Calculated properties

At the DFT-PBEsol level, VMoSn3Te10 [Cm] shows a mean distance from V to its 6 nearest neighbours of 2.691 Å and a mean distance from Mo to its 6 nearest neighbours of 2.719 Å. According to DFT-PBEsol, Zr2PtSi2Ge [Pmn2_1, #31] has a bulk modulus of 161 GPa.